Simulation summary

r2SCAN+rVV10 predicts that Ba2BiSnS5 (space group Cmc21) has a total DOS at the Fermi energy calculated with SOC of 0.19 per eV per atom.
r²SCAN predicts that Fe₃Hf₂Si₄ (space group Cmce, no. 64) has a total DOS at the Fermi energy calculated with SOC of 0.40 per eV per atom and an E_coh (SOC) of 5.46 eV per atom.
r²SCAN predicts that RhPd2Bi (space group P4/mmm) has a total DOS at the Fermi energy calculated with SOC of 0.37 per eV per atom.
r²SCAN predicts that Cu₄MgSb (space group F4̄3m, no. 216) has a total DOS at the Fermi energy calculated with SOC of 0.33 per eV per atom.
r2SCAN+rVV10 predicts that BaPtAs (space group P-6m2) has a total DOS at the Fermi energy calculated with SOC of 0.68 per eV per atom.
r²SCAN predicts that Au₃Mg₂Sc₂ (space group R3̄m, no. 166) has a total DOS at the Fermi energy calculated with SOC of 0.58 per eV per atom.
r²SCAN gives Ti5FeSb2 (space group I4/mcm) a total DOS at the Fermi energy calculated with SOC of 0.92 per eV per atom.
r²SCAN predicts that Ir₃Sr₂Ge₅ (space group Ibam, no. 72) has a total DOS at the Fermi energy calculated with SOC of 0.38 per eV per atom.